{"compound": "gas-phase dissociation P(OH)2⁻ (in loosely held pieces) → P(OH) + OH⁻", "method": "ωB97M-V//ωB97X-D3(BJ)", "remark": "not checked against measurements; a ground state's spin is unsure", "D(0 K) [eV]": 2.94}
{"compound": "tetragonal Li2Ca2Ta3O10", "space_group": "#139", "method": "r2SCAN meta-GGA", "lattice parameter a [angstrom]": 3.950, "c [angstrom]": 26.151, "measured": "a = 3.893, c = 26.591 Å (Ruddlesden-Popper n = 3)"}
{"compound": "monoclinic hafnium oxide", "system": "carbon–carbon defect pair (CO–CO), charge +2, at a 3-fold site of O, C1 symmetry, atom: the other of the defect's two C, with 1 C and 3 Hf as neighbours", "method": "r2SCAN meta-GGA", "largest eigenvalue of the on-site force-constant matrix (all other atoms held fixed) [eV/Å²]": 83.6, "second-largest eigenvalue of the single-atom Hessian (all other atoms frozen) [eV/Å²]": 9.42, "lowest eigenvalue of the single-atom Hessian (all other atoms frozen) [eV/Å²]": 6.75}
{"compound": "O monovacancy near the interface of ZnO(11-20) capped with amorphous Al2O3", "system": "2.3 Å into the ZnO from interface 1, total charge +1, reaction: H in the O vacancy → the vacancy + H on a nearby anion", "method": "r2SCAN + harmonic transition-state theory", "remark": "one path at one site in one model; only H's modes are counted; no tunnelling; not checked against measurements", "deuterium kinetic isotope effect (kH/kD) on the forward rate constant at 125 °C": 1.5, "deuterium kinetic isotope effect (kH/kD) on the forward rate constant at 400 °C": 1.4}
{"compound": "orthorhombic barium orthotitanate (Ba2TiO4)", "space_group": "#63", "method": "GGA-PBEsol", "remark": "the same calculation in r2SCAN+rVV10 missed its lab check; functionals disagree over twofold along one direction; functionals give different space groups", "low-frequency dielectric constant (at 0 K)": 99.0}
{"compound": "amorphous InGaZnO4 with a low mass density of 4.75 g cm⁻³", "system": "O atom (bonded to 1 In and 2 Ga; 3.24 Å from the defect) at an O vacancy (charge 0; the missing O was bonded to 1 In and 1 Ga; nearest metals In at 1.6 Å, Ga at 1.6 Å, In at 3.2 Å, Zn at 3.6 Å and Ga at 3.8 Å)", "method": "HSE06 on r2SCAN geometries", "remark": "such values missed their lab check; a learned potential made the glass", "¹⁷O quadrupolar coupling constant C_Q [MHz]": 5.55}
{"compound": "wurtzite gallium nitride", "system": "cobalt interstitial (Co_i), spin magnetic moments of 3 and 2 μB in charge states +2 and +1, respectively", "method": "HISS + one-dimensional multiphonon theory with HSE06 coupling", "remark": "other routes probably dominate; depends on where the coupling is taken; such values missed their lab check badly, and real capture can be far faster", "direct multiphonon hole capture cross-section at 300 K, charge state +1 [cm²]": 8.8e-23}
{"compound": "alpha-Al2O3", "space_group": "R-3c", "system": "N on O's site next to a vacancy of O, charge -1, atom: O with 4 Al at 1.83 to 2.02 Å, 2.6 Å from the defect", "method": "r2SCAN ΔSCF", "remark": "such values missed their lab check", "O 1s BE shift vs. pristine crystal [eV]": -0.68, "initial-state term of ΔEB(O 1s) (defective minus perfect crystal) [eV]": -0.58, "final-state contribution to the O 1s core-level shift relative to the perfect crystal [eV]": -0.10}
{"compound": "the gas-phase reaction [Ge(OtBu)2]2 → 2 Ge(OtBu)2", "method": "PBE0-D3(BJ)", "remark": "not checked against measurements", "ΔH_diss(298 K) [kJ/mol]": 99.5, "entropy of reaction at 298 K and 1 bar [J/(mol K)]": 221}
{"compound": "amorphous InGaZnO_x (In/Ga/Zn molar ratio 1/1/4)", "system": "O atom (neighbours In at 2.15 Å (which has 6 O), In at 2.19 Å (6 O), In at 2.36 Å (6 O), Zn at 2.39 Å (5 O)), defect-free, melt-quenched sample 4, broadened by 1 eV, energy scale aligned to the experimental peak of ZnO", "method": "r2SCAN with half a core hole", "remark": "not checked against measurements; a learned potential made the glass", "O K-edge absorption intensity at the top of peak 1 of 2 (as a cross section) [Mb]": 1.34, "O K-edge XAS peak cross-section (peak 2 of 2) [Mb]": 0.88}
{"compound": "the reaction Ru(cyclo[C(CH2CH3)CCHCHCH])* → Ru* + cyclo[C(CH2CH3)CCHCHCH]* on Ru(10-15)", "method": "harmonic transition-state theory on RPBE//rev-vdW-DF2", "remark": "no saddle, and the path may rise further", "200 °C forward rate constant, log10(k/s⁻¹)": 7.5, "300 °C forward rate constant, log10(k/s⁻¹)": 8.5, "400 °C forward rate constant, log10(k/s⁻¹)": 9.2, "300 °C reverse rate constant per site at unit coverages, log10(k/s⁻¹)": 10.8}
{"compound": "HfCp(NMe2)3 adsorbed on amorphous SiO2 with 2.1 OSiMe3 and 2.1 OH per nm²", "system": "molecular adsorption, coverage 0.69 nm⁻²", "method": "r2SCAN+rVV10", "remark": "one small patch, and a learned potential made the glass; the surface is metastable, as it has a lower form", "net atoms-in-molecules (Bader) charge on the adsorbate [e]": 0.01, "adsorption-induced change in vacuum level, ΔE_vac [eV]": 0.06}
{"compound": "bixbyite In2O3", "space_group": "Ia-3", "system": "Mg on In's site, charge 0, spin 1/2, on the In site with 6 O at a mean 2.19 Å, about C2 symmetry, nucleus: Mg with 6 O at 2.09 to 2.17 Å, part of the defect, 2.09 Å from the atom with the most spin", "method": "PBEsol on HSE06 geometries", "remark": "a lower, rearranged state exists; the isotropic part lacks core polarization", "A_iso(²⁵Mg) [MHz]": 3.10, "anisotropic ²⁵Mg hyperfine coupling constant b (A∥ = a + 2b) [MHz]": 0.18}
{"compound": "clean Si(100)-p(2×2) with buckled dimers", "system": "band of the antisymmetric C-H stretch of CH3 bonded to N (the lower in wavenumber of 2 such; one mode per cell) at the reacting site after the step Hf(NEtMe)4 → Hf(NEtMe)3* + NEtMe*, 1.2 nm² surface cell", "method": "r2SCAN+rVV10", "remark": "the product may have lower forms", "vibrational frequency in the harmonic approximation [cm^-1]": 3007, "Morse estimate of the anharmonic vibrational wave number [cm^-1]": 2873, "ν̃_harm with H replaced by ²H [cm^-1]": 2227}
{"compound": "O_i in a-In-Ga-Zn-O (In:Ga:Zn = 10:1:1)", "system": "site relaxing to a peroxide at q = 0, first O: d(O–In) = 2.28, 2.28 Å, second O: d(O–Ga) = 1.92 Å, d(O–In) = 2.23, 2.60 Å", "method": "HISS", "remark": "a learned potential made the glass; not checked against measurements, and a related check on crystals missed; a single hole may be bound too weakly; one site in one model; includes a lasting rearrangement of the glass", "effective correlation energy U [eV]": -0.41}
{"compound": "hexagonal zinc oxide (ZnO)", "space_group": "#186", "system": "wurtzite phase, under pure shear stress on the (10-10) plane in the [0001] direction", "method": "r2SCAN meta-GGA", "remark": "past the first instability in r2SCAN", "effective elastic constant of the slowest sound wave at shear strain γ = 31.5% [GPa]": -3.9}
{"compound": "B solute at the Ir Σ5(210)[001] STGB (fcc)", "system": "interstitial impurity, 6.05 impurity atoms per nm²", "method": "r2SCAN meta-GGA", "remark": "the solute changed the boundary's structure", "nearest-neighbour B–Ir spacing (minimum) [angstrom]": 2.06, "Bader charge on the boron solute [e]": 0.41, "solute-induced expansion normal to the boundary (relative to the clean boundary) [angstrom]": 0.29}
{"compound": "gaseous Sn(SiH3)4", "system": "name: tetrakis(silyl)tin", "method": "ωB97M-V without VV10//ωB97X-D3(BJ)", "μ [D]": 0.00}
{"compound": "gas-phase dissociative ionization e⁻ + TaMeCl → TaMe + Cl⁺ + 2 e⁻", "method": "CCSD(T)//ωB97X-D3(BJ)", "remark": "not checked against measurements; a ground state's spin is unsure", "0 K thermochemical limit for the reaction [eV]": 17.62}
{"compound": "gas-phase reaction GeH(NMe2)3 → GeH(NMe2)2 + NMe2", "method": "r2SCAN-D4//PBE0-D3(BJ)", "remark": "not checked against measurements", "bond strength as the dissociation enthalpy at T = 298 K [kJ/mol]": 265.7}
{"compound": "gas-phase reaction GeCl2(PMe3) → GeCl2 + PMe3", "method": "CCSD(T)//PBE0-D3(BJ)", "remark": "not checked against measurements", "bond strength as the dissociation enthalpy at T = 298 K [kJ/mol]": 102.6}
{"compound": "AlN(0001), with NH2 on three in four of the top Al atoms and NH3 on the rest", "system": "bis(ethylcyclopentadienyl)ruthenium adsorbed, 1.00 nm² cell", "method": "r2SCAN+rVV10", "remark": "not checked against measurements; crowded by its periodic images; the polar slab has an unscreened field", "energy change on adsorption of the intact molecule (negative if bound) [eV]": -0.82}
{"compound": "fluorine interstitial defect in a-Ga-Zn-O, Ga/Zn = 1/5", "system": "fluoride bridging three Zn atoms when the charge is -1, Zn–F bonds 2.02 Å, 2.04 Å and 2.37 Å long, EF at the conduction band bottom, F chemical potential taken from ½F2", "method": "r2SCAN meta-GGA", "remark": "a learned potential made the glass; not checked against measurements; one site in one model; includes a lasting rearrangement of the glass", "E^f (q = -1) [eV]": -3.34}
{"compound": "amorphous In-Ga-Zn oxide (In:Ga:Zn = 4:2:3)", "system": "O atom (bonded to 2 Ga and 1 Zn; 3.86 Å from the defect) at interstitial H (charge -1; as a hydroxyl; nearest metals Zn at 2.4 Å, Ga at 2.5 Å, Zn at 3.0 Å, In at 3.2 Å and Ga at 3.3 Å)", "method": "r2SCAN meta-GGA", "remark": "not checked against measurements; a learned potential made the glass; it may ionize in a larger cell; metals trap two of the electrons, and in HSE06 such forms are almost never as stable as charge +1; includes a lasting rearrangement of the glass; without the cell's charged background, about 0.2 eV higher per unit of positive charge; with the core hole its sign may differ", "ΔEB(O 1s, initial state) with respect to the pristine-film O average [eV]": 0.45, "initial-state ΔBE(O 1s) vs. the same atom without the defect [eV]": 0.10}